Simulation summary

| Compound | Space group | Functional | Nearest neighbours (Mg–In) [Å] | Nearest neighbours (Ba–In) [Å] |
|---|---|---|---|---|
| BaMg₆In₄ | P6̄m2 | r²SCAN | 2.90 | 3.76 |